First-principles data

SiGe in P-3m1, +2.4% biaxial strain in the (0001) plane, other dimensions held by DFT-HSE06 -> calculated E_g^dir 0.628 eV